{"formula": "NiHf", "sg": "P21/m", "xc": "hybrid DFT (HSE06)", "density of states within about 0.2 eV of the Fermi energy [states/eV per atom]": 0.445, "⟨v_F⟩ [10⁵ m/s]": 3.774}
{"formula": "NiAg4Al5", "sg": "P4/mmm, #123", "xc": "LAK", "density of states within about 0.2 eV of the Fermi energy [states/eV per atom]": 0.278}
{"formula": "LaAu2Si2", "sg": "I4/mmm", "xc": "hybrid DFT (HSE06)", "density of states within about 0.2 eV of the Fermi energy [states/eV per atom]": 0.208}
{"formula": "VRu2Zn", "sg": "P4/mmm", "case": "-1.5% uniaxial strain along [110], other dimensions held", "xc": "HSE03", "density of states within about 0.2 eV of the Fermi energy [states/eV per atom]": 0.510, "⟨v_F⟩ [10⁵ m/s]": 4.430, "strain energy [meV/atom]": 4.022, "uniaxial stress (+ tensile, − compressive) [GPa]": -6.688}
{"formula": "TiCu3", "sg": "Pmmn, #59", "xc": "DFT (PBEsol)", "density of states within about 0.2 eV of the Fermi energy [states/eV per atom]": 0.650}
{"formula": "Ti2Ag2C", "sg": "R-3m, #166", "xc": "DFT (PBEsol)", "density of states within about 0.2 eV of the Fermi energy [states/eV per atom]": 0.530, "G_H [GPa]": 62.77, "polycrystalline Young's modulus (Hill) [GPa]": 162.6, "c11 [GPa]": 236.8, "c12 [GPa]": 74.81, "c13 [GPa]": 88.31}
{"formula": "MgTi2C", "sg": "R3m", "xc": "hybrid DFT (HSE06)", "density of states within about 0.2 eV of the Fermi energy [states/eV per atom]": 0.453, "⟨v_F⟩ [10⁵ m/s]": 4.123}
{"formula": "Y2ScAg3", "sg": "P4/mmm", "xc": "hybrid DFT (HSE06)", "density of states within about 0.2 eV of the Fermi energy [states/eV per atom]": 0.544}
{"formula": "ZrFe5", "sg": "F-43m, #216", "case": "external pressure of 5 GPa", "xc": "hybrid DFT (HSE06)", "density of states within about 0.2 eV of the Fermi energy [states/eV per atom]": 0.178, "DOS spin polarization near E_F [%]": 54.12, "largest on-site spin moment [μ_B]": 3.179}
{"formula": "SnReS4", "sg": "Cm, #8", "xc": "DFT-LDA", "density of states within about 0.2 eV of the Fermi energy [states/eV per atom]": 0.239}
{"formula": "In4NSb3", "sg": "P3m1, #156", "xc": "HSE12+SOC", "density of states within about 0.2 eV of the Fermi energy [states/eV per atom]": 0.092}
{"formula": "RuAg", "sg": "P3m1", "xc": "r²SCAN-L", "density of states within about 0.2 eV of the Fermi energy [states/eV per atom]": 0.878, "DOS spin polarization near E_F [%]": -9.22, "largest on-site spin moment [μ_B]": 1.071}
{"formula": "MgYIr2Ga2", "sg": "P-3m1, #164", "case": "(0001) in-plane biaxial strain of +1%", "xc": "SCAN+rVV10", "density of states within about 0.2 eV of the Fermi energy [states/eV per atom]": 0.323, "strain energy [meV/atom]": 3.292, "avg. in-plane stress (+ = tension) [GPa]": 2.944}
{"formula": "L12 Ni3Sn", "sg": "Pm-3m, #221", "case": "(001) in-plane biaxial strain of +3%", "xc": "revTPSS", "density of states within about 0.2 eV of the Fermi energy [states/eV per atom]": 0.633, "⟨v_F⟩ [10⁵ m/s]": 1.660, "strain energy [meV/atom]": 16.44, "avg. in-plane stress (+ = tension) [GPa]": 6.750}
{"formula": "Y2CoGa3", "sg": "Cm, #8", "case": "lattice fixed to that of Y2CoSn3", "xc": "hybrid DFT (HSE06)", "density of states within about 0.2 eV of the Fermi energy [states/eV per atom]": 0.600}
{"formula": "LaTiAu2Zn", "sg": "I-4m2, #119", "xc": "DFT (PBEsol)", "density of states within about 0.2 eV of the Fermi energy [states/eV per atom]": 0.980, "G_H [GPa]": 23.06, "polycrystalline Young's modulus (Hill) [GPa]": 64.46, "c11 [GPa]": 116.1, "c12 [GPa]": 100.9, "c13 [GPa]": 92.10}
{"formula": "Au3Sn", "sg": "Pmmn, #59", "xc": "DFT (PBEsol)", "density of states within about 0.2 eV of the Fermi energy [states/eV per atom]": 0.254, "G_H [GPa]": 18.11, "polycrystalline Young's modulus (Hill) [GPa]": 51.83, "ν_VRH": 0.431, "polycrystalline longitudinal sound velocity [km/s]": 3.060, "S-wave velocity of the polycrystalline material [km/s]": 1.067}
{"formula": "RhCu2Al", "sg": "P4/mmm, #123", "xc": "BLYP", "density of states within about 0.2 eV of the Fermi energy [states/eV per atom]": 0.269, "⟨v_F⟩ [10⁵ m/s]": 6.631}
{"formula": "InSnSb", "sg": "P3m1, #156", "case": "under uniaxial strain of -1.5% in the [0001] direction", "xc": "DFT-LDA", "density of states within about 0.2 eV of the Fermi energy [states/eV per atom]": 0.410, "strain energy [meV/atom]": 0.652, "uniaxial stress (+ tensile, − compressive) [GPa]": -0.604}
{"formula": "Ba3Y", "sg": "P4/mmm, #123", "xc": "WC", "remark": "doubtful: it relaxed to a cell whose proportions differ from the given one's by over 8%", "density of states within about 0.2 eV of the Fermi energy [states/eV per atom]": 1.190, "⟨v_F⟩ [10⁵ m/s]": 2.940}
{"formula": "Ta3Sn", "sg": "Pm-3n", "case": "-3.6% biaxial strain in the (001) plane, other dimensions held", "xc": "optB88-vdW", "density of states within about 0.2 eV of the Fermi energy [states/eV per atom]": 1.119, "strain energy [meV/atom]": 67.97, "avg. in-plane stress (+ = tension) [GPa]": -18.00}
{"formula": "SnGe3C2", "sg": "Cm", "xc": "SCAN", "density of states within about 0.2 eV of the Fermi energy [states/eV per atom]": 0.287}
{"formula": "Ti4MoWC4", "sg": "Pm", "case": "-0.75% biaxial strain in the (001) plane", "xc": "optB86b-vdW", "density of states within about 0.2 eV of the Fermi energy [states/eV per atom]": 0.343}
{"formula": "Ag5In", "sg": "P4/mmm, #123", "xc": "DFT-LDA", "density of states within about 0.2 eV of the Fermi energy [states/eV per atom]": 0.287}
{"formula": "NiCu2", "sg": "I4/mmm", "xc": "LDA (VWN)", "density of states within about 0.2 eV of the Fermi energy [states/eV per atom]": 0.671, "⟨v_F⟩ [10⁵ m/s]": 4.403}
{"formula": "HfPt", "sg": "P4/nmm, #129", "xc": "SOGGA", "density of states within about 0.2 eV of the Fermi energy [states/eV per atom]": 0.874, "⟨v_F⟩ [10⁵ m/s]": 3.642}
{"formula": "La2Cu2Sn", "sg": "Cmmm, #65", "xc": "DFT-LDA", "density of states within about 0.2 eV of the Fermi energy [states/eV per atom]": 0.755}
{"formula": "LuRuIn5", "sg": "P4/mmm", "case": "on the lattice of LaRuIn5", "xc": "MS1", "density of states within about 0.2 eV of the Fermi energy [states/eV per atom]": 0.420}
{"formula": "YNi2Zn4", "sg": "I4/mmm", "xc": "DFT (r2SCAN)", "density of states within about 0.2 eV of the Fermi energy [states/eV per atom]": 0.464}
{"formula": "V4CN3", "sg": "Cmm2, #35", "case": "lattice fixed to that of Ta4CN3", "xc": "hybrid DFT (HSE06)", "density of states within about 0.2 eV of the Fermi energy [states/eV per atom]": 0.554}
{"formula": "InSi2", "sg": "R-3m, #166", "xc": "DFT (PBEsol)", "density of states within about 0.2 eV of the Fermi energy [states/eV per atom]": 0.265, "⟨v_F⟩ [10⁵ m/s]": 12.08, "G_H [GPa]": 28.36, "polycrystalline Young's modulus (Hill) [GPa]": 73.12, "c11 [GPa]": 125.5, "c12 [GPa]": 36.34}
{"formula": "BaCrNiAs2", "sg": "I-4m2, #119", "case": "external pressure of 8 GPa", "xc": "hybrid DFT (HSE06)", "remark": "doubtful", "density of states within about 0.2 eV of the Fermi energy [states/eV per atom]": 0.171, "DOS spin polarization near E_F [%]": 99.95, "largest on-site spin moment [μ_B]": 3.178}